DFT results

The (100) surface of PdAu2Al6 (Immm) (8.5 Å film) was studied in DFT-PBEsol, where its N(E) within ~0.2 eV of EF equals 0.454 states/eV per atom.
Within HSEsol, a film with its surfaces parallel to the (010) planes of Sr-Rh-Ag compound Sr4RhAg (thickness ≈ 14 Å, indices referred to the ordered cell, Ca substituted for the outermost Sr) is found to have a N(E) within ~0.2 eV of EF of 0.549 states/eV per atom.
Within DFT (LDA), a (010) slab of VTi3C2N2 (C2/m, monoclinic) (7.5 Å slab) (remark: doubtful: the average over energy may be far from the value at the Fermi level itself, and can even change the other way) is found to have a N(E) within ~0.2 eV of EF of 0.482 states/eV per atom.
A (100) slab of Ir-Zn compound Ir3Zn7 (C2/m, monoclinic) (6.7 Å slab) was studied in DFT (LDA), where its N(E) within ~0.2 eV of EF equals 0.362 states/eV per atom.
LaYAgCu (F-43m) was studied in DFT-r2SCAN, where its N(E) within ~0.2 eV of EF equals 0.692 states/eV per atom and its Fermi-surface average of vF equals 4.317 10⁵ m/s.
Within DFT-PBEsol, the (001) surface of Sn4S5 (I4/m) (5.5 Å film) is found to have a N(E) within ~0.2 eV of EF of 0.409 states/eV per atom.
Within DFT-PBEsol, a (001) slab of Cr-Al compound CrAl4 (I4/m, tetragonal) (10.3 Å slab) (remark: doubtful) is found to have a N(E) within ~0.2 eV of EF of 0.607 states/eV per atom, a degree of spin polarisation around EF of 8.05 % and a maximum site-projected spin moment of 2.750 μ_B.
Within DFT-r2SCAN, a (001) slab of iron cobalt germanide (FeCo3Ge) (Cmcm, orthorhombic) (4.0 Å slab) is found to have a N(E) within ~0.2 eV of EF of 0.663 states/eV per atom and a maximum site-projected spin moment of 3.163 μ_B.